{"compound": "dissociative ionization of gaseous IrO(OH) to IrO⁺ + OH + 2e⁻ by electron impact", "method": "r2SCAN-D4//ωB97X-D3(BJ)", "remark": "not checked against measurements", "thermochemical threshold energy at 0 K [eV]": 13.79}
{"compound": "MoO(acac)* → MoO* + acac* on Mo(321)", "system": "acac: acetylacetonate", "method": "rev-vdW-DF2", "remark": "this method missed its lab check; the barrier may be far too high, as the path may not begin at the reactant's lowest pose; no saddle, as the path falls straight to the products", "energy of the proposed path's top above the adsorbed reactant [eV]": 1.33}